- Cu (Fm-3m), C-H pair (interstitial C and interstitial H), 108-site supercell, 4.38 Å apart, sharing no host neighbours, C beside 6 Cu, H beside 6 Cu: RPBE on rescaled r²SCAN geometries (remark: not checked against measurements) binding energy E$_{b}$ (positive values indicate an attractive interaction) 0.010 eV